Calculated properties

* AgInSnS4 (Imma, No. 74), (103) facet: r2SCAN+rVV10 (remark: may be polar) surface formation energy 0.8 J m⁻²
* CdGa4Sb4Se (Cm): DFT (r2SCAN) electronic contribution to the dielectric constant from r2SCAN 13.27
* BiZr2NbO8 (P-1): r2SCAN+rVV10 calculated band-gap energy 3.2 eV
* CdZn4Te5 (P3m1, No. 156): r2SCAN+rVV10 formation energy -0.5 eV per atom